DFT results

Q: What does r2SCAN+rVV10 give for the etch step (*O)2(*S)SiF + HF(g) → (*O)(*S)SiF2 + *OH (HF breaking the Si-O back bond; S in place of one of the site's O neighbours) on hydroxylated α-cristobalite SiO$_{2}$(101) with 4.9 single silanols per nm² (cell area 1.63 nm²)?
A: The length of the Si–F bond formed in the reaction, in the product geometry is 1.59 angstrom and the length of the O–H bond formed in the reaction, in the product geometry is 0.96 angstrom.